First-principles data

According to DFT-r2SCAN, P at the Σ13 (510)[001] symmetric tilt grain boundary in bcc Mo (interstitial, 3.95 solute atoms per nm²) has a minimum P–Mo separation of 2.46 Å, a Bader-analysis charge state of the phosphorus solute (negative = electrons gained) of -1.14 e and a change in grain boundary normal expansion with respect to the clean boundary of 0.32 Å.